Formula, Case, Method, Remark, Result
Sn_Cu at the θ-CuAl2(001)/TiN(001) CSL interface with Al termination of the θ-CuAl2, "one impurity atom per 0.72 nm², near-coincidence match of 1:4 surface cells, in-plane rotation 0°, misfit accommodated by straining TiN 0.3% and 0.3%", PBEsol, "not checked against measurements; an idealized interface, with no sites tried inside the TiN; the solute relaxes over 1 Å off that site", segregation energy from a substitutional site in bulk CuAl2 (negative if bound) (most stable site) 0.11 eV
substitutional Ta on Al sites at the (112)[1-10] symmetric tilt grain boundary of θ-phase CuAl2, "Al substitutional site, 2.8 Å off the boundary plane, 1 solute/0.83 nm²", r²SCAN, not checked against measurements, segregation energy from a substitutional site in bulk CuAl2 (negative if bound) -0.34 eV
Si at an Al site of the metastable coincidence interface joining the Al-terminated (001) face of θ-CuAl2 to the Ta-terminated (0001) face of WC-type TaN, "on the most strongly compressed Al site, 1.08 nm²/solute, 3:15 matched surface cells, rotated 15°, TaN strained by 0.1%/-3.7%", r²SCAN, "not checked against measurements; an idealized interface, with no sites tried inside the TaN; the clean interface may be only metastable", segregation energy from a substitutional site in bulk CuAl2 (negative if bound) -0.28 eV
Ru substituting for Al at the coincidence interface of Al-terminated θ-CuAl2(001) with two sheets of graphene, "solute at the most open Al position (substitutional), 1.08 nm² per solute, 3:20 matched surface cells, 15° in-plane twist, 3.5% and -0.4% strain on graphene", r2SCAN+rVV10, "not checked against measurements; an idealized interface, with no sites tried inside the graphene; the solute relaxes over 1 Å off that site", segregation energy from a substitutional site in bulk CuAl2 (negative if bound) -0.01 eV